Simulation summary

compound & symmetry & method & computed smallest valence-to-conduction band separation at the same k-point [eV] & computed E$_{g}$ (with SOC) [eV] \\
\hline
chalcopyrite CuBSe$_{2}$ & I$\bar{4}$2d & PBEsol & 1.35 & 1.32 \\